Q: What does SevenNet-0 (machine-learned potential) give for ZnS2C2O6F6 (space group R-3) (remark: doubtful: it includes the strain energy of another functional's geometry)?
A: The formation energy is -1.43 eV/atom.

Q: What does r2SCAN+rVV10 give for V3FeN (space group Cmcm, no. 63)?
A: The density of states within about 0.2 eV of the Fermi level is 0.932 states/eV per atom.

Q: What does MVS give for C10H14O4Pt (space group P-1) (at 1.5 GPa)?
A: The theoretical band gap is 2.72 eV.

Task: estimate the SevenNet-0 (machine-learned potential) result for Sc2SbPO6 (space group R3m, no. 160).
Answer: formation energy -2.47 eV/atom

Task: estimate the DFT (PBEsol) result for FeCu7 (space group I4/mmm, no. 139).
Answer: magnetic moment 0.36 μB/atom

Task: estimate the r2SCAN meta-GGA result for FeCoPd4Ni5 (space group Cm, no. 8) (+1.5% isotropic strain within the (001) plane).
Answer: density of states within about 0.4 eV of the Fermi level 0.843 states/eV per atom, spin polarisation near the Fermi level -66.90 %, largest spin moment on one atom 3.288 μB, energy relative to the unstrained cell 4.380 meV/atom and mean in-plane stress, positive in tension 3.591 GPa

Q: What does optPBE-vdW give for MgCdRh8Zn4Si2 (space group I4/mmm, no. 139)?
A: The formation energy is -0.50 eV/atom.

Q: What does DFT-LDA give for BeP2 (space group P21/c, no. 14) (at 10 GPa)?
A: The theoretical band gap is 0.78 eV.

Task: estimate the HSE06 hybrid DFT result for LaCoGe (space group P4/nmm, no. 129) (collinear AFM, moments changing sign from one (110) plane to the next) (remark: doubtful: it includes the strain energy of another functional's geometry).
Answer: energy relative to the ferromagnetic start -30.53 meV per Co atom

Q: What does PET-OMat-S (machine-learned potential) give for Hf4RuAg3 (space group P4/mmm, no. 123) (remark: without LO-TO splitting)?
A: The highest zone-center phonon is 162 cm-1.

Task: estimate the HLE17 result for BaTaSbO6 (space group P312).
Answer: median energy of the optical transitions 8.947 eV

Task: estimate the PET-OMAD-S (machine-learned potential) result for Pd2S3 (space group R-3, no. 148).
Answer: formation energy -0.27 eV/atom